{"formula": "Ga2SSe2", "sg": "#8", "xc": "optPBE-vdW", "calculated minimum vertical band gap [eV]": 0.743}
{"formula": "SnSiO4", "sg": "P63", "xc": "HSE06", "remark": "doubtful: the cell and its end members may not have kept one structure", "ΔH_mix relative to SiO2 (P6322) and SnO2 (P6322) [meV per atom]": 6.912}
{"formula": "Mg2Ru2Sn", "sg": "P4/mbm", "xc": "r2SCAN+SOC", "D(E) averaged from about 0.2 eV below to about 0.2 eV above E_F [states/eV per atom]": 0.826}
{"formula": "SnTi6Sb2 (10-10) surface", "sg": "#189", "case": "18.6 Å slab", "xc": "r²SCAN", "E_vac − E_F [eV]": 3.87}